Simulation summary

gas-phase reaction Si(CH3)2(N(CH3)2)2 + SiH3OH → Si(CH3)2(OSiH3)(N(CH3)2) + HN(CH3)2, second reactant: a molecular model of a lone silanol, in its smallest model; surface modeled: silica by ωB97X-D3(BJ) -> reaction entropy at 298 K and 1 bar 10.3 J/(mol K), zero-point contribution to the reaction enthalpy 5.5 kJ/mol
protonolysis reaction RhF6(g) + HI(g) → RhF5I(g) + HF(g) by ωB97X-D3(BJ) (remark: spin-contaminated; a ground state's spin is unsure) -> reaction entropy at 298 K and 1 bar 22.1 J/(mol K), zero-point contribution to the reaction enthalpy 3.4 kJ/mol
gas-phase protolysis NiCp2 + CH3OH → Ni(CH3O)Cp + CpH by ωB97X-D3(BJ) -> reaction entropy at 298 K and 1 bar 45.0 J/(mol K), zero-point contribution to the reaction enthalpy -1.7 kJ/mol
the gas-phase reaction HfCp2Cl2 + SiH(NH2)3 → HfHCpCl2 + Si(NH2)3(cyclo[CHCHCHCHCH]), second reactant: a molecular model of a hydride on nitride; surface modeled: silicon nitride by ωB97X-D3(BJ) -> reaction entropy at 298 K and 1 bar 34.4 J/(mol K), zero-point contribution to the reaction enthalpy -10.1 kJ/mol
the gas-phase reaction NH3 + SiH(OSiH3)3 → H2 + Si(NH2)(OSiH3)3, second reactant: a molecular model of a hydride; surface modeled: silica by ωB97X-D3(BJ) -> reaction entropy at 298 K and 1 bar -15.2 J/(mol K), zero-point contribution to the reaction enthalpy -18.3 kJ/mol
oxidative addition reaction Mo(CO)5 + CH4 → MoH(CH3)(CO)5 in the gas phase by ωB97X-D3(BJ) -> reaction entropy at 298 K and 1 bar -122.4 J/(mol K), zero-point contribution to the reaction enthalpy -4.4 kJ/mol
gas-phase ligand exchange between TiCl4 and AlI3 to form TiCl3I and AlClI2 by ωB97X-D3(BJ) -> reaction entropy at 298 K and 1 bar 21.6 J/(mol K), zero-point contribution to the reaction enthalpy 0.0 kJ/mol
gas-phase ligand exchange between InF3 and Si2H6 to form InHF2 and SiH3SiH2F by ωB97X-D3(BJ) -> reaction entropy at 298 K and 1 bar 19.5 J/(mol K), zero-point contribution to the reaction enthalpy -0.6 kJ/mol
gas-phase ligand exchange between MoI4 and BH3 to form MoHI3 and BH2I by ωB97X-D3(BJ) -> reaction entropy at 298 K and 1 bar 39.3 J/(mol K), zero-point contribution to the reaction enthalpy -0.4 kJ/mol
the gas-phase protolysis SiH(CH3)3 + CH3OH → SiH(CH3)2(OCH3) + CH4 by ωB97X-D3(BJ) -> reaction entropy at 298 K and 1 bar -8.1 J/(mol K), zero-point contribution to the reaction enthalpy -2.1 kJ/mol
reaction TaCl5(g) + SiH3N(CH3)2(g) → Ta(N(CH3)2)Cl4(g) + SiH3Cl(g) (ligand exchange) by ωB97X-D3(BJ) -> reaction entropy at 298 K and 1 bar 1.3 J/(mol K), zero-point contribution to the reaction enthalpy -0.2 kJ/mol
gas-phase reaction Si(OCH3)3(CH2CH2CH3) + cyclo[OSiH2OSiH2] → Si(OCH3)2(CH2CH2CH3)(OSiH2OSiH2OCH3), second reactant: a molecular model of a siloxane ring of two Si; surface modeled: silica by ωB97X-D3(BJ) -> reaction entropy at 298 K and 1 bar -158.4 J/(mol K), zero-point contribution to the reaction enthalpy 5.4 kJ/mol
gas-phase reaction Zr(N(CH3)2)4 + cyclo[NHSiH2NHSiH2] → Zr(cyclo[NSiH2NHSiH2])(N(CH3)2)3 + HN(CH3)2, second reactant: a molecular model of a silazane ring of two Si; surface modeled: silicon nitride by ωB97X-D3(BJ) (remark: a structure keeps a stray imaginary mode) -> reaction entropy at 298 K and 1 bar 4.7 J/(mol K), zero-point contribution to the reaction enthalpy 6.0 kJ/mol
gas-phase reaction HfCl4 + Si(NH2)(OSiH3)3 → Hf(NH2)Cl3 + SiCl(OSiH3)3, second reactant: a molecular model of an amino group on oxide; surface modeled: silicon oxynitride by ωB97X-D3(BJ) (remark: the pair has a much lower bound form, so the molecule may stay on the site instead) -> reaction entropy at 298 K and 1 bar 47.9 J/(mol K), zero-point contribution to the reaction enthalpy -4.3 kJ/mol
gas-phase ligand exchange between NbF5 and SiH2Cl2 to form NbClF4 and SiH2ClF by ωB97X-D3(BJ) -> reaction entropy at 298 K and 1 bar 12.8 J/(mol K), zero-point contribution to the reaction enthalpy 0.8 kJ/mol
gas-phase ligand exchange between MoF6 and SiH2I2 to form MoF5I and SiH2FI by ωB97X-D3(BJ) -> reaction entropy at 298 K and 1 bar 21.6 J/(mol K), zero-point contribution to the reaction enthalpy -0.3 kJ/mol